Calculated properties

r2SCAN+rVV10 predicts that Cs3NaU3Se8 (space group R-3m) has a site-projected magnetic moment of U of 2.02 μB.